Simulation summary

Within HSE06 at r2SCAN's lattice, O on N's site next to Y on Al's site in wurtzite AlN (P63mc) (charge -1, C1 but nearly Cs symmetry) is found to have a mean distance from O to 2 Al neighbours (for the defect's O) of 1.769 Å.